{"formula": "Rh-on-Rh(111) thermal ALD with a cyclopentadienyl(butadiene)rhodium dose ahead of each CH3CH(CH3)OH dose", "case": "doses: 10 Pa for 2 s then 100 Pa for 10 s, with 5 s purges", "xc": "a mean-field microkinetic model on r²SCAN+rVV10//rev-vdW-DF2 (worse than guessing on published processes)", "remark": "this model missed its lab check; the precursor already loosens a ligand as it lands; the model has no sink for the precursor's carbon, so any that stays limits growth; the slab's lower magnetic state isn't used; no growth of Rh, with solid C favoured; that may be false, as this functional puts deposition too far uphill; not yet steady", "net Rh gain per ALD cycle at a substrate temperature of 400 °C [atoms/nm²]": 0.00}